Computed values

Within HSE06 hybrid DFT, the tin cadmium sulfide SnCdS2 (P4/mmm, tetragonal) (remark: doubtful: it includes the strain energy of another functional's geometry) is found to have a ΔE_f of -0.44 eV atom⁻¹. the beryllium cadmium zinc sulfide Be2CdZn2S5 (R3m, rhombohedral) was studied in r²SCAN+SOC, where its ΔE_f equals -0.97 eV atom⁻¹. Within PET-OMat-S (machine-learned potential), ordered PbS0.25Se0.5Te0.25 (Pmm2, orthorhombic) is found to have a ΔE_f of -0.50 eV atom⁻¹. MgNi2Ga (P4/mmm) was studied in SCAN, where its ΔE_f equals -0.34 eV atom⁻¹. elpasolite Cs2KScCl6 was studied in optB88-vdW, where its ΔE_f equals -2.44 eV atom⁻¹. Within OFR2, ordered ZnPbSe0.5S1.5 (Pm, monoclinic) is found to have a ΔE_f of -0.68 eV atom⁻¹. Within GAM, BiSbS2Te (Cm) (remark: doubtful: it includes the strain energy of another functional's geometry) is found to have a ΔE_f of -0.13 eV atom⁻¹. Within r2SCAN meta-GGA, WVGe2Si2 (Amm2, orthorhombic) is found to have a ΔE_f of -0.15 eV atom⁻¹.